Task: estimate the LDA result for the (11-20) surface of BePdF6 (R-3) (9.6 Å film).
Answer: ionization potential 9.50 eV

Q: What does WC give for the (110) surface of Ba2ZnMoO6 (Fm-3m) (8.7 Å film)?
A: The ionization potential is 5.30 eV.

Task: estimate the r2SCAN+D3(BJ)-ATM result for a 2D slab of Hf4PtS8Se2 (Cm) (1L).
Answer: ionization potential 6.13 eV

Task: estimate the SCAN result for a (001) slab of GeMgO2 (Pnma) (10.1 Å thick film).
Answer: ionization potential 5.62 eV